Relaxed structures from a DFT study of the ligand transfer F* + HI → I* + HF, which hands I to a top Al atom (originally bonded to 5 F) on α-AlF3(11-20)

They can include metastable forms and reference structures, such as a clean host or a free molecule. Learned potentials proposed many of the starting structures, and made any amorphous part.

A slab (Al32F96HI), relaxed in r2SCAN+rVV10 with the first 20 atoms held:
130
Lattice="11.8504 0 0 4.3882 11.694 0 0 0 25" pbc="T T F"
F 0.965 1.328 6.005
F 8.915 1.521 6.021
F 5.028 4.251 6.005
F 12.96 4.435 6.013
F 9.062 7.156 6.022
F 5.164 7.356 6.008
F 13.143 10.1 6.006
F 9.213 10.267 6
F 6.961 2.878 6.901
F 11.018 5.801 6.902
F 15.077 8.724 6.902
F 7.287 11.648 6.902
Al 1.901 1.391 7.354
Al 7.961 1.445 7.357
Al 5.964 4.315 7.354
Al 12.016 4.366 7.356
Al 10.017 7.234 7.358
Al 4.225 7.288 7.354
Al 8.283 10.21 7.353
Al 14.081 10.161 7.354
F 12.882 2.876 7.972
F 5.096 5.802 7.972
F 9.155 8.726 7.973
F 13.211 11.648 7.974
F 6.491 0.761 8.121
F 3.366 2.064 8.133
F 10.557 3.695 8.143
F 7.426 4.991 8.136
F 2.759 6.605 8.117
F 11.484 7.913 8.127
F 6.823 9.533 8.14
F 15.545 10.846 8.129
F 1.319 0.502 8.761
F 8.553 2.333 8.762
F 5.377 3.423 8.757
F 12.602 5.256 8.755
F 9.434 6.348 8.765
F 4.81 8.183 8.753
F 13.491 9.271 8.755
F 8.868 11.103 8.754
F 10.863 1.425 9.247
F 3.065 4.332 9.223
F 7.122 7.263 9.242
F 11.176 10.18 9.229
Al 3.952 2.849 9.664
Al 9.978 2.915 9.677
Al 8.007 5.775 9.671
Al 14.031 5.826 9.656
Al 6.227 8.747 9.675
Al 12.067 8.692 9.661
Al 16.135 11.626 9.666
Al 10.293 11.671 9.656
F 4.933 1.414 10.121
F 8.988 4.342 10.13
F 13.049 7.261 10.118
F 5.255 10.189 10.128
F 7.321 0.605 10.55
F 2.555 2.223 10.592
F 11.372 3.531 10.613
F 6.604 5.149 10.586
F 3.591 6.447 10.55
F 10.664 8.066 10.576
F 7.633 9.375 10.587
F 14.722 11.001 10.563
F 13.415 4.978 11.131
F 5.591 7.905 11.148
F 12.683 9.541 11.144
F 9.668 10.835 11.148
F 0.522 0.769 11.162
F 9.346 2.079 11.16
F 4.567 3.684 11.155
F 8.631 6.609 11.162
F 6.952 2.879 11.598
F 11.012 5.792 11.611
F 15.055 8.717 11.592
F 7.293 11.652 11.631
Al 7.929 1.44 12.033
Al 14.098 10.162 12.041
Al 1.927 1.395 12.077
Al 5.97 4.311 12.067
Al 12.033 4.393 12.091
Al 10.044 7.23 12.064
Al 4.171 7.27 12.066
Al 8.266 10.206 12.07
F 12.906 2.889 12.515
F 5.081 5.79 12.495
F 9.157 8.718 12.495
F 13.218 11.659 12.472
F 6.51 0.853 12.931
F 2.749 6.654 12.924
F 3.338 1.967 13.019
F 10.624 3.802 13.036
F 7.393 4.869 12.995
F 11.475 7.79 12.971
F 6.849 9.63 12.987
F 15.525 10.743 12.951
F 1.331 0.61 13.614
F 8.497 2.218 13.586
F 5.386 3.52 13.602
F 12.635 5.209 13.577
F 9.448 6.456 13.605
F 4.772 8.098 13.554
F 13.518 9.42 13.584
F 8.859 10.985 13.604
F 11.183 10.17 13.689
F 10.851 1.42 13.762
F 7.089 7.236 13.764
F 3.054 4.307 13.984
Al 12.062 8.715 14.347
Al 10.348 11.645 14.34
Al 3.968 2.812 14.431
Al 9.947 2.876 14.361
Al 7.991 5.779 14.38
Al 6.224 8.727 14.369
Al 16.109 11.605 14.364
Al 2.257 5.881 14.492
F 5.006 1.389 14.823
F 8.997 4.329 14.824
F 13.116 7.362 14.834
F 5.236 10.171 14.824
F 3.594 6.362 15.379
F 11.098 8.652 15.681
F 7.166 8.804 15.717
F 15.208 11.589 15.74
F 11.332 11.691 15.661
F 3.141 2.645 15.848
F 10.751 2.833 15.818
F 7.14 5.729 15.785
H 11.946 3.887 16.535
I 13.044 5.01 17.001

A slab (Al32F96HI), relaxed in r2SCAN+rVV10 with the first 20 atoms held:
130
Lattice="11.8504 0 0 4.3882 11.694 0 0 0 25" pbc="T T F"
F 0.965 1.328 6.005
F 8.915 1.521 6.021
F 5.028 4.251 6.005
F 12.96 4.435 6.013
F 9.062 7.156 6.022
F 5.164 7.356 6.008
F 13.143 10.1 6.006
F 9.213 10.267 6
F 6.961 2.878 6.901
F 11.018 5.801 6.902
F 15.077 8.724 6.902
F 7.287 11.648 6.902
Al 1.901 1.391 7.354
Al 7.961 1.445 7.357
Al 5.964 4.315 7.354
Al 12.016 4.366 7.356
Al 10.017 7.234 7.358
Al 4.225 7.288 7.354
Al 8.283 10.21 7.353
Al 14.081 10.161 7.354
F 12.88 2.877 7.973
F 5.095 5.801 7.971
F 9.156 8.726 7.974
F 13.213 11.648 7.973
F 6.497 0.769 8.138
F 3.366 2.079 8.126
F 10.55 3.685 8.13
F 7.425 4.98 8.146
F 2.767 6.618 8.146
F 11.485 7.918 8.127
F 6.817 9.524 8.114
F 15.545 10.837 8.126
F 8.875 11.108 8.747
F 1.312 0.501 8.756
F 8.536 2.333 8.765
F 5.38 3.427 8.76
F 12.612 5.255 8.759
F 9.436 6.345 8.766
F 4.809 8.18 8.752
F 13.496 9.272 8.758
F 10.843 1.407 9.232
F 3.076 4.353 9.247
F 7.12 7.248 9.226
F 11.189 10.194 9.235
Al 3.956 2.86 9.667
Al 9.964 2.898 9.665
Al 8.01 5.769 9.674
Al 14.033 5.838 9.678
Al 6.238 8.744 9.654
Al 12.07 8.703 9.662
Al 16.127 11.614 9.661
Al 10.291 11.677 9.67
F 4.924 1.42 10.125
F 8.996 4.337 10.13
F 13.042 7.267 10.126
F 5.261 10.183 10.116
F 7.657 9.364 10.535
F 7.3 0.615 10.595
F 2.533 2.238 10.551
F 11.379 3.519 10.563
F 6.627 5.145 10.623
F 3.569 6.453 10.623
F 10.658 8.076 10.562
F 14.729 10.985 10.582
F 0.498 0.77 11.143
F 5.613 7.897 11.125
F 9.659 10.828 11.139
F 9.34 2.065 11.158
F 4.589 3.692 11.163
F 13.401 4.998 11.16
F 8.628 6.607 11.162
F 12.69 9.538 11.155
F 11.011 5.796 11.591
F 15.057 8.71 11.619
F 7.266 11.64 11.553
F 6.972 2.89 11.663
Al 1.92 1.385 12.027
Al 11.991 4.36 12.043
Al 10.042 7.244 12.045
Al 8.234 10.199 12.043
Al 7.938 1.436 12.081
Al 5.981 4.319 12.106
Al 4.231 7.313 12.097
Al 14.103 10.154 12.07
F 12.893 2.88 12.479
F 5.107 5.813 12.523
F 9.144 8.718 12.483
F 13.222 11.645 12.496
F 3.359 1.961 12.911
F 6.798 9.596 12.888
F 6.525 0.864 13.008
F 10.576 3.773 12.958
F 11.47 7.81 12.954
F 15.537 10.71 12.987
F 7.369 4.887 13.097
F 2.844 6.723 13.074
F 8.817 11.039 13.532
F 1.358 0.615 13.568
F 8.543 2.198 13.62
F 5.365 3.526 13.63
F 12.552 5.148 13.584
F 9.488 6.455 13.591
F 4.849 8.159 13.553
F 13.496 9.397 13.611
F 10.881 1.399 13.746
F 3.063 4.346 13.775
F 11.139 10.169 13.755
F 7.1 7.213 13.903
Al 3.881 2.815 14.35
Al 10.015 2.875 14.366
Al 8.086 5.793 14.439
Al 13.987 5.795 14.397
Al 12.03 8.704 14.364
Al 6.347 8.798 14.445
Al 10.259 11.648 14.374
Al 16.151 11.621 14.362
F 4.897 1.411 14.832
F 9.027 4.308 14.828
F 13.047 7.279 14.816
F 5.35 10.251 14.862
F 7.722 9.24 15.289
F 2.861 2.669 15.633
F 10.941 2.925 15.725
F 11.131 8.62 15.738
F 15.206 11.526 15.71
F 11.161 11.685 15.75
F 2.795 5.66 15.899
F 7.514 5.908 15.989
I 5.323 7.609 16.846
H 3.994 8.537 16.936

A slab (Al32F96HI), relaxed in r2SCAN+rVV10 with the first 20 atoms held:
130
Lattice="11.8504 0 0 4.3882 11.694 0 0 0 25" pbc="T T F"
F 0.965 1.328 6.005
F 8.915 1.521 6.021
F 5.028 4.251 6.005
F 12.96 4.435 6.013
F 9.062 7.156 6.022
F 5.164 7.356 6.008
F 13.143 10.1 6.006
F 9.213 10.267 6
F 6.961 2.878 6.901
F 11.018 5.801 6.902
F 15.077 8.724 6.902
F 7.287 11.648 6.902
Al 1.901 1.391 7.354
Al 7.961 1.445 7.357
Al 5.964 4.315 7.354
Al 12.016 4.366 7.356
Al 10.017 7.234 7.358
Al 4.225 7.288 7.354
Al 8.283 10.21 7.353
Al 14.081 10.161 7.354
F 12.883 2.877 7.973
F 5.093 5.801 7.971
F 9.153 8.725 7.973
F 13.212 11.649 7.974
F 6.495 0.77 8.136
F 3.367 2.07 8.126
F 10.549 3.684 8.13
F 7.423 4.991 8.145
F 2.761 6.609 8.125
F 11.485 7.918 8.116
F 6.822 9.534 8.137
F 15.543 10.837 8.13
F 13.491 9.269 8.75
F 1.307 0.5 8.756
F 8.537 2.332 8.766
F 5.377 3.424 8.756
F 12.602 5.255 8.758
F 9.439 6.344 8.762
F 4.816 8.176 8.759
F 8.87 11.103 8.756
F 10.847 1.413 9.24
F 3.066 4.341 9.231
F 7.128 7.265 9.247
F 11.177 10.192 9.223
Al 3.953 2.854 9.662
Al 9.964 2.903 9.668
Al 8.02 5.779 9.681
Al 14.028 5.831 9.661
Al 12.063 8.698 9.653
Al 6.238 8.752 9.671
Al 16.12 11.615 9.666
Al 10.294 11.676 9.666
F 4.926 1.417 10.123
F 8.992 4.338 10.133
F 13.048 7.265 10.116
F 5.254 10.185 10.123
F 7.302 0.607 10.595
F 2.542 2.222 10.563
F 11.375 3.53 10.565
F 6.614 5.152 10.593
F 3.587 6.449 10.57
F 10.656 8.078 10.556
F 7.636 9.379 10.595
F 14.715 10.995 10.58
F 13.413 4.987 11.146
F 12.678 9.55 11.124
F 0.511 0.756 11.152
F 9.339 2.064 11.161
F 4.58 3.69 11.153
F 8.655 6.619 11.158
F 5.615 7.917 11.16
F 9.673 10.843 11.158
F 6.957 2.875 11.637
F 11.043 5.814 11.599
F 15.08 8.723 11.579
F 7.288 11.644 11.616
Al 1.919 1.388 12.046
Al 11.999 4.368 12.045
Al 7.936 1.435 12.078
Al 5.981 4.32 12.074
Al 4.199 7.294 12.054
Al 10.075 7.257 12.072
Al 14.074 10.134 12.06
Al 8.273 10.213 12.077
F 12.877 2.871 12.476
F 5.088 5.809 12.496
F 9.166 8.736 12.5
F 13.204 11.636 12.504
F 10.569 3.793 12.95
F 11.497 7.874 12.936
F 6.528 0.868 13.027
F 3.336 1.974 12.951
F 7.396 4.898 12.998
F 2.768 6.733 12.962
F 6.86 9.649 13.019
F 15.503 10.718 12.968
F 13.492 9.312 13.55
F 1.339 0.61 13.591
F 8.529 2.218 13.615
F 5.386 3.544 13.608
F 12.579 5.116 13.588
F 9.476 6.442 13.574
F 4.783 8.075 13.595
F 8.871 10.996 13.611
F 10.862 1.421 13.728
F 3.06 4.353 13.702
F 7.145 7.284 13.786
F 11.233 10.238 13.954
Al 2.189 5.818 14.347
Al 16.105 11.631 14.338
Al 5.899 0.013 14.434
Al 3.904 2.879 14.351
Al 9.996 2.912 14.358
Al 8.026 5.796 14.381
Al 6.23 8.743 14.394
Al 12.026 8.672 14.474
F 4.867 1.444 14.822
F 9.019 4.345 14.825
F 12.993 7.18 14.839
F 5.233 10.204 14.824
F 10.719 8.246 15.427
F 2.947 2.846 15.691
F 10.916 2.922 15.723
F 3.155 5.893 15.681
F 15.148 11.58 15.69
F 7.119 5.719 15.75
F 7.024 8.755 15.83
F 6.684 0.134 15.878
I 13.332 9.629 16.917
H 12.416 8.489 17.616

A slab (Al32F95I), relaxed in r2SCAN+rVV10 with the first 20 atoms held:
128
Lattice="11.8504 0 0 4.3882 11.694 0 0 0 25" pbc="T T F"
F 0.965 1.328 6.005
F 8.915 1.521 6.021
F 5.028 4.251 6.005
F 12.96 4.435 6.013
F 9.062 7.156 6.022
F 5.164 7.356 6.008
F 13.143 10.1 6.006
F 9.213 10.267 6
F 6.961 2.878 6.901
F 11.018 5.801 6.902
F 15.077 8.724 6.902
F 7.287 11.648 6.902
Al 1.901 1.391 7.354
Al 7.961 1.445 7.357
Al 5.964 4.315 7.354
Al 12.016 4.366 7.356
Al 10.017 7.234 7.358
Al 4.225 7.288 7.354
Al 8.283 10.21 7.353
Al 14.081 10.161 7.354
F 12.882 2.877 7.973
F 5.095 5.802 7.972
F 9.154 8.725 7.973
F 13.212 11.648 7.974
F 6.496 0.765 8.133
F 3.367 2.071 8.125
F 10.551 3.689 8.132
F 7.424 4.987 8.143
F 2.759 6.609 8.123
F 11.482 7.916 8.131
F 6.821 9.532 8.129
F 15.545 10.84 8.126
F 1.314 0.499 8.755
F 8.543 2.333 8.763
F 5.375 3.424 8.755
F 12.601 5.256 8.758
F 9.436 6.347 8.766
F 4.814 8.179 8.754
F 13.492 9.271 8.756
F 8.874 11.102 8.754
F 10.854 1.417 9.233
F 3.063 4.339 9.23
F 7.125 7.259 9.237
F 11.183 10.189 9.239
Al 3.95 2.852 9.663
Al 9.97 2.906 9.669
Al 8.011 5.772 9.675
Al 14.028 5.829 9.66
Al 12.068 8.697 9.665
Al 6.239 8.751 9.663
Al 16.128 11.621 9.662
Al 10.294 11.677 9.668
F 4.926 1.417 10.122
F 8.993 4.339 10.131
F 13.049 7.263 10.12
F 5.257 10.186 10.121
F 7.307 0.614 10.584
F 2.539 2.223 10.562
F 11.378 3.531 10.576
F 6.615 5.151 10.604
F 3.588 6.454 10.56
F 10.664 8.074 10.58
F 7.646 9.369 10.577
F 14.717 10.999 10.567
F 0.509 0.766 11.148
F 4.577 3.69 11.149
F 13.41 4.991 11.149
F 5.616 7.91 11.143
F 9.344 2.067 11.156
F 8.635 6.609 11.163
F 12.688 9.534 11.153
F 9.669 10.839 11.155
F 6.964 2.888 11.633
F 11.025 5.805 11.607
F 15.07 8.726 11.58
F 7.277 11.633 11.595
Al 4.203 7.296 12.046
Al 1.921 1.383 12.052
Al 7.939 1.444 12.07
Al 5.97 4.315 12.084
Al 12.007 4.369 12.063
Al 10.044 7.236 12.066
Al 8.263 10.21 12.066
Al 14.1 10.159 12.053
F 12.894 2.878 12.489
F 5.076 5.804 12.492
F 9.157 8.724 12.5
F 13.21 11.643 12.491
F 3.366 1.947 12.931
F 2.766 6.718 12.942
F 6.516 0.873 12.987
F 10.583 3.796 12.968
F 7.365 4.887 13.046
F 11.466 7.808 12.984
F 6.85 9.624 12.982
F 15.526 10.731 12.956
F 1.344 0.596 13.586
F 8.535 2.21 13.606
F 5.359 3.522 13.602
F 12.586 5.165 13.596
F 9.456 6.459 13.601
F 4.781 8.108 13.555
F 13.521 9.374 13.593
F 8.848 11.004 13.597
F 10.871 1.418 13.73
F 3.028 4.324 13.738
F 7.083 7.234 13.809
F 11.182 10.188 13.77
Al 3.893 2.825 14.364
Al 10.004 2.894 14.366
Al 2.218 5.832 14.367
Al 8.022 5.785 14.419
Al 6.237 8.746 14.387
Al 12.061 8.708 14.376
Al 16.112 11.625 14.359
Al 10.306 11.678 14.384
F 4.921 1.424 14.845
F 9.002 4.318 14.82
F 13.071 7.26 14.835
F 5.24 10.186 14.83
F 2.81 2.63 15.592
F 6.841 0.039 15.742
F 10.949 2.954 15.71
F 11.155 8.636 15.745
F 7.194 8.858 15.72
F 15.146 11.564 15.69
F 7.301 5.829 15.893
I 3.809 5.97 16.3

A slab (Al32F96HI), relaxed in r2SCAN+rVV10 with the first 20 atoms held:
130
Lattice="11.8504 0 0 4.3882 11.694 0 0 0 25" pbc="T T F"
F 0.965 1.328 6.005
F 8.915 1.521 6.021
F 5.028 4.251 6.005
F 12.96 4.435 6.013
F 9.062 7.156 6.022
F 5.164 7.356 6.008
F 13.143 10.1 6.006
F 9.213 10.267 6
F 6.961 2.878 6.901
F 11.018 5.801 6.902
F 15.077 8.724 6.902
F 7.287 11.648 6.902
Al 1.901 1.391 7.354
Al 7.961 1.445 7.357
Al 5.964 4.315 7.354
Al 12.016 4.366 7.356
Al 10.017 7.234 7.358
Al 4.225 7.288 7.354
Al 8.283 10.21 7.353
Al 14.081 10.161 7.354
F 12.882 2.877 7.973
F 5.095 5.802 7.971
F 9.152 8.725 7.974
F 13.209 11.648 7.973
F 6.494 0.774 8.14
F 3.364 2.069 8.134
F 10.552 3.687 8.133
F 2.76 6.607 8.123
F 11.485 7.921 8.111
F 6.819 9.528 8.127
F 15.543 10.837 8.131
F 7.421 4.981 8.158
F 13.49 9.267 8.746
F 1.309 0.5 8.756
F 8.543 2.331 8.767
F 5.375 3.425 8.758
F 12.602 5.253 8.76
F 9.436 6.342 8.759
F 4.807 8.177 8.757
F 8.868 11.105 8.757
F 10.85 1.413 9.237
F 3.066 4.341 9.236
F 7.12 7.253 9.238
F 11.174 10.196 9.22
Al 12.061 8.7 9.648
Al 3.953 2.856 9.669
Al 9.973 2.904 9.67
Al 8.019 5.775 9.686
Al 14.027 5.833 9.66
Al 6.233 8.744 9.661
Al 16.124 11.616 9.668
Al 10.291 11.678 9.667
F 4.925 1.418 10.127
F 9 4.337 10.137
F 13.045 7.266 10.112
F 5.259 10.183 10.123
F 10.652 8.081 10.546
F 7.293 0.617 10.606
F 2.547 2.228 10.579
F 11.388 3.519 10.574
F 6.629 5.152 10.628
F 3.585 6.448 10.57
F 7.644 9.364 10.567
F 14.717 10.998 10.579
F 5.615 7.903 11.146
F 12.675 9.559 11.108
F 0.509 0.767 11.151
F 9.346 2.066 11.164
F 4.588 3.688 11.159
F 13.421 4.991 11.151
F 8.654 6.624 11.154
F 9.665 10.845 11.161
F 11.04 5.804 11.575
F 15.075 8.718 11.564
F 7.273 11.632 11.589
F 6.97 2.887 11.667
Al 8.252 10.196 12.048
Al 1.92 1.382 12.057
Al 7.949 1.441 12.08
Al 5.976 4.322 12.103
Al 12.012 4.376 12.052
Al 4.197 7.297 12.053
Al 10.083 7.253 12.061
Al 14.073 10.13 12.054
F 12.901 2.883 12.496
F 5.066 5.802 12.506
F 9.166 8.734 12.494
F 13.198 11.634 12.503
F 11.529 7.834 12.907
F 6.531 0.887 13.044
F 3.368 1.929 12.961
F 10.588 3.8 12.957
F 2.764 6.726 12.971
F 6.839 9.625 12.974
F 15.495 10.713 12.968
F 7.352 4.896 13.086
F 9.478 6.424 13.546
F 13.468 9.299 13.513
F 1.337 0.588 13.584
F 8.546 2.202 13.627
F 5.351 3.517 13.619
F 12.579 5.174 13.593
F 4.79 8.102 13.563
F 8.8 11.019 13.593
F 10.879 1.425 13.713
F 3.008 4.317 13.77
F 7.113 7.259 13.829
F 11.153 10.222 13.807
Al 16.095 11.62 14.348
Al 3.886 2.834 14.378
Al 10.022 2.905 14.358
Al 8.068 5.815 14.427
Al 14.042 5.846 14.384
Al 11.998 8.675 14.45
Al 6.24 8.757 14.39
Al 10.243 11.659 14.366
F 9.027 4.322 14.824
F 5.221 10.191 14.831
F 4.957 1.421 14.889
F 13.033 7.243 14.906
F 10.62 8.216 15.283
F 2.835 2.595 15.625
F 10.952 2.932 15.715
F 7.172 8.9 15.738
F 15.119 11.589 15.679
F 7.364 5.858 15.911
F 12.614 9.747 15.864
F 11.066 11.55 15.861
H 12 10.531 15.999
I 3.798 5.945 16.318

A slab (Al32F96HI), relaxed in r2SCAN+rVV10 with the first 20 atoms held:
130
Lattice="11.8504 0 0 4.3882 11.694 0 0 0 25" pbc="T T F"
F 0.965 1.328 6.005
F 8.915 1.521 6.021
F 5.028 4.251 6.005
F 12.96 4.435 6.013
F 9.062 7.156 6.022
F 5.164 7.356 6.008
F 13.143 10.1 6.006
F 9.213 10.267 6
F 6.961 2.878 6.901
F 11.018 5.801 6.902
F 15.077 8.724 6.902
F 7.287 11.648 6.902
Al 1.901 1.391 7.354
Al 7.961 1.445 7.357
Al 5.964 4.315 7.354
Al 12.016 4.366 7.356
Al 10.017 7.234 7.358
Al 4.225 7.288 7.354
Al 8.283 10.21 7.353
Al 14.081 10.161 7.354
F 12.879 2.876 7.973
F 5.096 5.801 7.971
F 9.157 8.725 7.974
F 13.212 11.648 7.973
F 6.499 0.773 8.145
F 3.369 2.082 8.11
F 10.552 3.688 8.142
F 7.425 4.977 8.149
F 2.766 6.621 8.145
F 11.485 7.92 8.131
F 6.818 9.522 8.11
F 15.542 10.837 8.13
F 4.811 8.18 8.75
F 8.877 11.107 8.746
F 1.308 0.499 8.752
F 8.535 2.332 8.768
F 5.378 3.426 8.757
F 12.61 5.257 8.76
F 9.436 6.344 8.767
F 13.502 9.273 8.761
F 10.838 1.406 9.238
F 3.073 4.357 9.232
F 7.122 7.243 9.225
F 11.196 10.199 9.238
Al 3.946 2.858 9.652
Al 9.961 2.897 9.673
Al 8.01 5.767 9.677
Al 14.033 5.839 9.677
Al 6.241 8.743 9.651
Al 12.078 8.709 9.665
Al 16.126 11.612 9.663
Al 10.29 11.679 9.673
F 4.916 1.421 10.12
F 8.993 4.336 10.137
F 13.045 7.269 10.129
F 5.263 10.181 10.114
F 2.513 2.24 10.521
F 7.667 9.351 10.527
F 7.292 0.611 10.616
F 11.367 3.517 10.588
F 6.625 5.138 10.624
F 3.571 6.459 10.619
F 10.667 8.083 10.566
F 14.732 10.989 10.597
F 0.492 0.772 11.138
F 4.569 3.699 11.144
F 5.619 7.891 11.118
F 9.662 10.826 11.136
F 9.329 2.069 11.17
F 13.404 4.993 11.157
F 8.638 6.605 11.167
F 12.699 9.542 11.162
F 7.263 11.633 11.507
F 11.023 5.801 11.596
F 15.069 8.723 11.631
F 6.948 2.873 11.666
Al 1.926 1.377 12.007
Al 10.056 7.254 12.042
Al 8.23 10.202 12.032
Al 7.932 1.436 12.099
Al 5.953 4.303 12.094
Al 11.999 4.36 12.057
Al 4.24 7.319 12.095
Al 14.108 10.16 12.088
F 12.897 2.873 12.48
F 5.105 5.808 12.52
F 9.151 8.725 12.482
F 13.224 11.651 12.515
F 3.399 1.944 12.832
F 6.785 9.614 12.866
F 10.58 3.803 13.003
F 11.479 7.814 12.969
F 15.526 10.725 13.026
F 6.539 0.866 13.06
F 7.36 4.856 13.077
F 2.84 6.724 13.055
F 1.375 0.578 13.534
F 4.868 8.149 13.547
F 8.811 11.07 13.507
F 8.552 2.219 13.631
F 5.327 3.516 13.614
F 12.565 5.164 13.589
F 9.516 6.441 13.588
F 13.491 9.393 13.622
F 3.028 4.326 13.717
F 10.917 1.435 13.798
F 7.16 7.224 13.793
F 11.13 10.168 13.813
Al 3.821 2.787 14.315
Al 10.011 2.89 14.396
Al 8.077 5.8 14.364
Al 14.023 5.794 14.394
Al 12.036 8.697 14.387
Al 6.372 8.803 14.435
Al 16.188 11.624 14.392
Al 10.226 11.651 14.405
F 13.082 7.262 14.837
F 4.867 1.435 14.858
F 8.972 4.346 14.866
F 5.366 10.227 14.892
F 7.807 9.248 15.187
F 2.584 2.444 15.362
F 15.258 11.575 15.75
F 10.858 2.978 15.799
F 11.144 8.559 15.76
F 11.068 11.668 15.818
F 7.347 5.98 15.9
F 5.832 7.794 15.911
H 6.448 7.005 16.038
I 3.352 5.518 16.584

A slab (Al32F95I), relaxed in r2SCAN+rVV10 with the first 20 atoms held:
128
Lattice="11.8504 0 0 4.3882 11.694 0 0 0 25" pbc="T T F"
F 0.965 1.328 6.005
F 8.915 1.521 6.021
F 5.028 4.251 6.005
F 12.96 4.435 6.013
F 9.062 7.156 6.022
F 5.164 7.356 6.008
F 13.143 10.1 6.006
F 9.213 10.267 6
F 6.961 2.878 6.901
F 11.018 5.801 6.902
F 15.077 8.724 6.902
F 7.287 11.648 6.902
Al 1.901 1.391 7.354
Al 7.961 1.445 7.357
Al 5.964 4.315 7.354
Al 12.016 4.366 7.356
Al 10.017 7.234 7.358
Al 4.225 7.288 7.354
Al 8.283 10.21 7.353
Al 14.081 10.161 7.354
F 12.882 2.877 7.973
F 5.094 5.802 7.972
F 9.154 8.725 7.973
F 13.212 11.648 7.973
F 6.496 0.766 8.134
F 3.368 2.072 8.121
F 10.551 3.688 8.131
F 7.424 4.987 8.143
F 2.759 6.61 8.124
F 11.482 7.917 8.13
F 6.821 9.531 8.13
F 15.544 10.838 8.129
F 1.312 0.499 8.754
F 8.542 2.333 8.764
F 5.376 3.424 8.755
F 12.601 5.257 8.758
F 9.435 6.347 8.765
F 4.813 8.179 8.755
F 13.493 9.272 8.757
F 8.875 11.101 8.754
F 10.851 1.414 9.234
F 3.064 4.342 9.229
F 7.123 7.257 9.238
F 11.184 10.19 9.24
Al 3.95 2.853 9.66
Al 9.97 2.904 9.668
Al 8.01 5.771 9.675
Al 14.028 5.83 9.66
Al 6.238 8.75 9.664
Al 12.069 8.699 9.665
Al 16.127 11.619 9.663
Al 10.295 11.678 9.668
F 4.925 1.417 10.121
F 8.994 4.339 10.131
F 13.048 7.264 10.121
F 5.258 10.185 10.121
F 7.306 0.615 10.587
F 2.536 2.222 10.554
F 11.381 3.528 10.571
F 6.615 5.149 10.605
F 3.585 6.457 10.564
F 10.663 8.075 10.576
F 7.648 9.365 10.576
F 14.72 10.998 10.575
F 0.508 0.765 11.147
F 4.576 3.691 11.146
F 13.41 4.992 11.148
F 5.613 7.911 11.146
F 9.344 2.067 11.157
F 8.634 6.61 11.162
F 12.69 9.535 11.155
F 9.671 10.84 11.155
F 6.962 2.885 11.636
F 11.023 5.803 11.6
F 15.071 8.727 11.593
F 7.275 11.63 11.586
Al 1.924 1.383 12.044
Al 7.939 1.445 12.074
Al 5.969 4.313 12.085
Al 12.007 4.367 12.057
Al 10.045 7.236 12.061
Al 4.202 7.295 12.052
Al 8.264 10.209 12.063
Al 14.098 10.16 12.062
F 12.896 2.877 12.485
F 5.077 5.804 12.493
F 9.161 8.726 12.498
F 13.208 11.644 12.495
F 3.377 1.944 12.911
F 6.518 0.872 12.995
F 10.581 3.792 12.957
F 7.366 4.884 13.045
F 2.769 6.715 12.952
F 11.473 7.804 12.974
F 6.852 9.623 12.98
F 15.519 10.732 12.977
F 1.352 0.599 13.578
F 8.538 2.212 13.61
F 5.355 3.523 13.601
F 12.579 5.164 13.592
F 9.46 6.459 13.597
F 4.782 8.101 13.566
F 13.512 9.375 13.599
F 8.843 11.006 13.596
F 10.87 1.416 13.734
F 3.024 4.319 13.724
F 7.091 7.238 13.799
F 11.175 10.185 13.777
Al 3.882 2.821 14.354
Al 10.01 2.899 14.364
Al 2.209 5.822 14.368
Al 8.024 5.786 14.414
Al 6.241 8.745 14.384
Al 12.05 8.697 14.375
Al 16.128 11.633 14.367
Al 10.298 11.677 14.387
F 4.918 1.429 14.847
F 9.009 4.324 14.818
F 13.075 7.26 14.838
F 5.252 10.19 14.826
F 2.764 2.595 15.546
F 10.974 2.981 15.693
F 11.119 8.597 15.724
F 7.179 8.836 15.731
F 15.205 11.603 15.727
F 6.817 0.022 15.756
F 7.288 5.824 15.88
I 3.769 5.897 16.327
